Crystal & Symmetry & Case & Functional & Electron affinity [eV] \\
\hline
Cu₄SnP₁₀(011̄2) surface & R3m & terminated by a half-occupied layer of CuP₂ over Sn, from the bulk band edges & r²SCAN & 4.6 \\
BaCaMgF₆(101̄1) surface & P3̄1c & terminated by F over F and Ca, from the bulk band edges & HSE & 0.4 \\
SrIn₂Se₄(0 1 1) surface & Fddd & terminated by 4 Se over In, In and Sr, from the bulk band edges & r2SCAN+rVV10 & 4.1 \\
Ba₂BiAlS₅(0 1 0) surface & Cmc2₁ & terminated by S over S, from the bulk band edges & r2SCAN+rVV10 & 4.0 \\
KLi3PbO4 & P-1 & (114) surface, ending in KLi3PbO4 over KLi3PbO4, from the bulk band edges & HSE & 3.1 \\
Mg₄CdS₅(112̄0) surface & P3m1 & terminated by Mg₄CdS₅ over Mg₄CdS₅, from the bulk band edges & HSE & 3.4 \\
Cu₂HgSiTe₃S(1 1 1̄) surface & Cm & terminated by a half-occupied layer of Hg over Te, from the bulk band edges & r2SCAN+rVV10 & 4.2 \\
Mg3ZnO4 & Cm & (11-1) surface, ending in Mg2O2 over MgZnO2, from the bulk band edges & r²SCAN & 2.3 \\